r2SCAN+U predicts that monoclinic AgCu₂F₆ in C2/m, #12 has an average volume per atom of 12.7 Å3/atom. r2SCAN meta-GGA predicts that tetragonal Ni₆GaAs in P4/mmm, #123 has an average volume per atom of 11.1 Å3/atom. r2SCAN meta-GGA predicts that YPtGe in Pnma has an average volume per atom of 19.4 Å3/atom. r2SCAN meta-GGA gives monoclinic Cs₄YF₇ in C2/m, #12 an average volume per atom of 25.7 Å3/atom. r2SCAN+rVV10 gives tetragonal Ba₂SrInO in P4/mmm, #123 an average volume per atom of 31.1 Å3/atom. r2SCAN meta-GGA predicts that orthorhombic V₁₄WCr in Cmmm, #65 has an average volume per atom of 13.4 Å3/atom. r2SCAN+rVV10 predicts that monoclinic K₃NaAg₂P₂ in Pm, #6 has an average volume per atom of 26.1 Å3/atom. r2SCAN meta-GGA gives orthorhombic TaPt₆Cu₅ in Cmmm, #65 an average volume per atom of 13.9 Å3/atom.